When Pt4Au intermetallic (C2/m) is calculated with PBEsol (remark: without LO-TO splitting), the highest phonon wavenumber at q = 0 (without LO–TO splitting) is 185 cm⁻¹.